First-principles data

| formula | space group | system | theory | remark | nearest-neighbor distance of Zn in bulk, q = -1 [angstrom] | Löwdin charge of Zn in the bulk, charge state -1 [e] |
|---|---|---|---|---|---|---|
| gallium(III) arsenide | F-43m, no. 216 | substitutional Zn on the Ga site at the As core of the Lomer edge dislocation, Burgers vector 1/2⟨110⟩, line along ⟨110⟩, glide plane (001), core structure: 5/7 ring, one defect per 16.0 Å of line | DFT-r2SCAN | the crystal between the cell's cores is strongly sheared | 2.43 | 1.26 |